compound & case & theory & remark & result \\
\hline
Mo(110) with 0.9 F per nm² on its terrace & etch step *MoF5 + *F → MoF6(g) (the Mo is an adatom, and takes F from the terrace), 1.12 nm² cell & rev-vdW-DF2//r²SCAN+rVV10 & not checked against measurements; the initial surface has a lower form & net reaction energy after product desorption 4.40 eV; ΔE_rxn with the product adsorbed in its lowest-energy form found 1.81 eV \\
densified a-SiO₂ & reaction Si-O + HF → Si-F + H-O of one molecule with one Si-O bond, at one 1.62 Å bond picked as typical, with the attacked Si bonded to 4 O, and the leaving O to 2 Si at an angle of 139° to the bond & r²SCAN on r²SCAN+rVV10 geometries & the same calculation in r2SCAN+rVV10 missed its lab check on reaction energies; the glass is a bond-switching model; the attacked bond doesn't fully break & E(product) − E(empty glass) − E(free molecule) 0.75 eV \\